Ru₅Pt₄ (I4/mmm, No. 139) by PET-OMAD-S (machine-learned potential) => heat of formation 0.02 eV atom⁻¹
BeOsSi (I4mm) by PET-OMat-S+D3(BJ) (machine-learned potential) => bulk elastic modulus 259 GPa
Sc₂Ag₂SnS₆ (C2/m, No. 12), (010) face, slab thickness = 11.2 Å by r²SCAN => ionization potential 5.58 eV
Pd₅HgSe (P4/mmm, No. 123), neutral missing palladium atom (12-fold site), 28-atom supercell by HSE => D(E) averaged from about 0.4 eV below to about 0.4 eV above E_F 0.265 states/eV per atom